Calculated properties

Within a mean-field microkinetic model on optB88-vdW//rev-vdW-DF2 (worse than guessing on published processes), thermal ALD of Ni on Ni(111) from Ni(Me-amd)2, then chd (doses: 10 Pa for 2 s then 100 Pa for 10 s, with 5 s purges, Me-amd: N,N'-dimethylacetamidinate, chd: 1,3-cyclohexadiene) (remark: this model missed its lab check; the model has no sink for the precursor's carbon, so any that stays limits growth; no growth of Ni; that may be false, as this functional puts deposition too far uphill) is found to have a net Ni loading per cycle at T = 100 °C of 0.00 atoms/nm².
Within a mean-field microkinetic model on r2SCAN+rVV10//rev-vdW-DF2 (worse than guessing on published processes), NiSi thermal ALD (Ni(CH2CHCH2)2 pulse, then Si3H8 pulse) on the Ni/Si-terminated (010) face of NiSi, axes b < a < c (doses: 10 Pa for 2 s then 100 Pa for 10 s, with 5 s purges) (remark: this model missed its lab check; growth from the precursor alone may be false; the precursor already loosens a ligand as it lands; the model has no sink for the precursor's carbon, so any that stays limits growth; saturation is unsure, as dense layers rebuild the surface; unlimited, CVD-like growth from an endless supply of gas, off the film's composition, with solid C favoured) is found to have a net Ni loading per cycle at T = 300 °C of 10 atoms/nm², a net Si loading per cycle at T = 300 °C of 20 atoms/nm², a net Ni loading per cycle at T = 400 °C of 2000 atoms/nm² and a net Si loading per cycle at T = 400 °C of 4100 atoms/nm².
Within a mean-field microkinetic model on rev-vdW-DF2 (worse than guessing on published processes), thermal ALD of NiSi2 on a silicon-terminated NiSi2(111) substrate with bis(cyclopentadienyl)nickel as the precursor followed by SiH2Cl2 as the co-reactant (doses: 10 Pa for 2 s then 100 Pa for 10 s, with 5 s purges) (remark: this model missed its lab check; growth from the precursor alone may be false; the model has no sink for the precursor's carbon, so any that stays limits growth; some by-products' volatility is assumed; saturation is unsure, as dense layers rebuild the surface; self-limited growth, off the film's composition, with solid C favoured; not yet steady) is found to have a net Ni loading per cycle at T = 400 °C of 2.0 atoms/nm² and a net Si loading per cycle at T = 400 °C of 1.0 atoms/nm².